Computed values

Q: What does optB86b-vdW give for ZrTa2W3 (P4/mmm, No. 123)?
A: The density of electronic states g(E) within roughly 0.2 eV on either side of the Fermi level is 0.996 states/eV per atom.

Q: What does GGA-PBEsol give for Ca3Ir2Au (P4/mmm, No. 123) (remark: doubtful)?
A: The density of electronic states g(E) within roughly 0.2 eV on either side of the Fermi level is 0.338 states/eV per atom.

Task: estimate the HSE06 result for KLiAl2Si2 (P4mm, No. 99).
Answer: density of electronic states g(E) within roughly 0.2 eV on either side of the Fermi level 0.102 states/eV per atom

Task: estimate the r²SCAN result for CdTi2C (R3m, No. 160).
Answer: density of electronic states g(E) within roughly 0.2 eV on either side of the Fermi level 0.551 states/eV per atom and avg. Fermi velocity vF 3.433 10⁵ m/s

Q: What does HSE06 give for TaNi (P4/mmm, No. 123) (using the TaPd cell parameters)?
A: The density of electronic states g(E) within roughly 0.2 eV on either side of the Fermi level is 0.708 states/eV per atom, the spin polarization P close to the Fermi level is -1.38 % and the highest spin magnetic moment among all atomic sites is 0.678 μ_B.

Task: estimate the vdW-DF2 result for WPt (Pmma).
Answer: density of electronic states g(E) within roughly 0.2 eV on either side of the Fermi level 0.748 states/eV per atom and avg. Fermi velocity vF 3.680 10⁵ m/s

Task: estimate the r²SCAN result for Hf2WN3 (I4/mmm, No. 139).
Answer: density of electronic states g(E) within roughly 0.2 eV on either side of the Fermi level 0.394 states/eV per atom, direction-averaged Drude plasma frequency 6.953 eV, basal-plane Drude plasma energy ħω_p 8.433 eV, unscreened plasma frequency along c 1.675 eV, ρ × λ (directional average) 7.665 10⁻¹⁶ Ω m² and (ρλ)_ab 5.215 10⁻¹⁶ Ω m²

Task: estimate the optPBE-vdW result for Ni2AuIn (P4/mmm, No. 123) (remark: doubtful).
Answer: density of electronic states g(E) within roughly 0.2 eV on either side of the Fermi level 0.347 states/eV per atom and avg. Fermi velocity vF 3.404 10⁵ m/s